According to r2SCAN meta-GGA, TaWIr3Co3 (space group Amm2) (at 10 GPa) has a density of states within about 0.2 eV of the Fermi level of 0.356 states/eV per atom, a spin polarisation near the Fermi level of -10.04 % and a largest spin moment on one atom of 1.224 μB. According to MGGAC, AuRh2 (space group P-3m1) has a density of states within about 0.2 eV of the Fermi level of 1.189 states/eV per atom and a mean Fermi velocity of 3.811 10⁵ m/s. According to SCAN+rVV10, CdCu2La2 (space group Immm) has a density of states within about 0.2 eV of the Fermi level of 0.649 states/eV per atom. According to r2SCAN meta-GGA, CaFeSb2 (space group P4/nmm) (at 3 GPa) has a density of states within about 0.2 eV of the Fermi level of 0.420 states/eV per atom and a largest spin moment on one atom of 2.825 μB.